Crystal & Symmetry & Case & Method & Result \\
\hline
CaIrO3 & R-3 & (0001) surface, 9.7 Å film & optB88-vdW & density of states within about 0.2 eV of the Fermi energy 0.516 states/eV per atom; degree of spin polarisation around E$_F$ -73.31 %; maximum site-projected spin moment 0.583 μB \\
Ta2Nb2W5 & Immm & - & PET-OMat-S (machine-learned potential) & arithmetic mean of the Voigt and Reuss shear moduli 78.08 GPa; VRH Young's modulus 211.0 GPa; highest Γ-point phonon frequency of the simulation cell 226.9 cm-1; alloy formation enthalpy from the I4/mmm parent compounds Nb$_4$W$_5$ and Ta$_4$W$_5$ -0.658 meV per atom; Poisson's ratio (Voigt–Reuss–Hill average) 0.351; polycrystalline longitudinal sound velocity 4.626 km s⁻¹ \\